With ωB97X-D3(BJ), we obtain for the gas-phase ligand-exchange reaction MoI₄ + SiH₂Cl₂ → MoHI₃ + SiHCl₂I a Mo–I interatomic distance for the bond that reacts in the first reactant of 2.53 Å, a Mo-I Mayer BO (reacting bond, reactant 1) of 1.28, a Hirshfeld stockholder charge of the first reactant's molybdenum atom of 0.34 e, a Si–H interatomic distance for the bond undergoing reaction in the second reactant of 1.47 Å, a Mayer bond order of the reacting Si-H bond in the second reactant of 0.94 and a Hirshfeld charge on Si in the second reactant of 0.35 e.